Computed values

At the GW (G0W0 from LDA) level, Al3 As2 P1 [No. 156] shows a theoretical band gap Eg of 1.8 eV.